Simulation summary

formula  system  method  remark  IR intensity per cell with the field normal to the surface [km/mol]
hydroxylated (101) face of α-cristobalite SiO2 with 4.9 OH nm⁻² present as single silanols  band of the rock of CH3 bonded to Al (the lower in wavenumber of 2 such; 2 modes per cell) at the reacting site after the step Hf-O-H* + AlMe3 → Hf-O-AlMe2* + CH4 (earlier: HfCl4 binds at O-H and loses Cl as HCl, then H2O replaces the grafted group's Cl with OH, releasing HCl (three times)), lateral cell size 1.6 nm²  DFT (PBEsol)  not checked against measurements; the product may have lower forms  8.7